Computed values

- orthorhombic AlRu4Nb3 in No. 65: r2SCAN meta-GGA calculated band gap 0.00 eV
- tetragonal VK3O4 in No. 121: DFT (PBEsol) (remark: without LO-TO splitting) highest zone-center phonon 815 cm-1